First-principles data

Crystal  System  Functional  Remark  Base-10 logarithm of the uptake rate on Ru(0001) relative to SiO2 at 150 °C  Base-10 logarithm of the uptake rate on Ru(0001) relative to SiO2 at 250 °C  Base-10 logarithm of the uptake rate on Ru(0001) relative to SiO2 at 350 °C
bare Ru(0001) versus amorphous SiO2 with 4.1 OH per nm²  initial uptake of tetrakis(dimethylamido)titanium with no inhibitor, precursor at 10 Pa  transition-state theory on rev-vdW-DF2//r2SCAN+rVV10 (no better than guessing on published processes)  this method missed its lab check on sticking probabilities; first steps on ideal surfaces, not a film's selectivity; one patch of a glass that a learned potential made; the slab has a lower form; this approach missed its lab check on selectivity; uptake on Ru(0001) may be too high; uptake on SiO2 may be too high  0.0  0.4  1.8